Simulation summary

| crystal | symmetry | case | functional | remark | result |
|---|---|---|---|---|---|
| KInCl₃ | #148 | - | vdW-DF-C09 | - | formation energy -1.70 eV per atom |
| Sc₂TaNbGe₂ | #115 | (001) surface plane, 14.7 Å thick film | HSE06 | doubtful: it includes the strain energy of another functional's geometry | surface energy 1.11 J/m² |
| HfZrCN | #156 | N-site Cl (Cl_N) (site 1 of 3), sublattice concentration 1/9 | PBEsol | - | substitution energy 3.56 eV |
| RhCoNiAl₃ | #99 | Rh-site Pt (Pt_Rh), sublattice concentration 1/4 | r2SCAN | doubtful | net spin moment of the cell 3.381 μB |
| Mo₄Cr | #87 | - | HSE06 | doubtful: it includes the strain energy of another functional's geometry | formation energy 0.26 eV per atom |
| Pd₂AuGa₂ | #127 | - | PET-OMat-S (machine-learned potential) | - | bulk modulus 131 GPa |
| titanium trisulfide (TiS₃) | - | neutral S on the Ti site (S_Ti) in a sheet, supercell size: 32 atoms | HSE12s | - | theoretical gap between filled and empty levels 0.431 eV |
| AlGe19Si4 | P1 | - | HSE06 | - | theoretical widest gap near the Fermi level 0.608 eV; theoretical gap between filled and empty levels 0.000 eV |